Task: estimate the LDA result for Mg-substituted wurtzite ZnS (16.7% cation-site substitution) (zero stress, single Zn40Mg8S48 SQS, lowest-energy unconstrained switching path found, 48 f.u. reversed) (remark: not checked against measurements).
Answer: polarization switching barrier 80.2 meV per formula unit

Task: estimate the r2SCAN result for interstitial O in amorphous In-Ga-Zn oxide (In:Ga:Zn = 4:1:1) (at a site where it rests at charge 0 as a peroxide ion, with O bonded to Ga at 2.00 Å, In at 2.26 Å, Zn at 2.30 Å, and O bonded to Zn at 1.99 Å, Ga at 2.03 Å, In at 2.28 Å) (remark: a learned potential made the glass; not checked against measurements, and a related check on crystals missed; a single hole may be bound too weakly; one site in one model; includes a lasting rearrangement of the glass).
Answer: (0/1-) thermodynamic transition level below the conduction band edge 1.08 eV, (1-/2-) thermodynamic transition level below the conduction band edge 0.63 eV, (0/1-) thermodynamic transition level above the valence band edge 0.26 eV and (1-/2-) thermodynamic transition level above the valence band edge 0.71 eV